DFT results

band alignment (HSE06, as a correction to r2SCAN+rVV10) gives the BiTiNbO$_{6}$ (110) surface (Pna2$_{1}$, orthorhombic) (against: TiO2) (remark: about 0.7 eV less on a face of like energy) a HSE06 conduction band offset at the most stable surface relative to rutile TiO$_{2}$ of 2.30 eV.
band alignment (HSE06, as a correction to r2SCAN+rVV10) predicts that the (010) surface of ZnAlSbTe (Pmn21) (against: TiO2) has a HSE06 conduction band offset at the most stable surface relative to rutile TiO$_{2}$ of 1.97 eV, a VBO relative to rutile TiO$_{2}$ (HSE06, positive for a VBM below that of the rutile) of -3.21 eV and a lowest energy barrier for charge injection from rutile-phase TiO$_{2}$ with the HSE06 hybrid functional of -3.21 eV.
band alignment (HSE06, as a correction to r2SCAN+rVV10) gives the KNd$_{2}$NbO$_{6}$ (011) surface (P2$_{1}$/c, monoclinic) (against: TiO2) (remark: about 0.7 eV less on a face of like energy; 4f levels left out) a HSE06 conduction band offset at the most stable surface relative to rutile TiO$_{2}$ of 5.42 eV.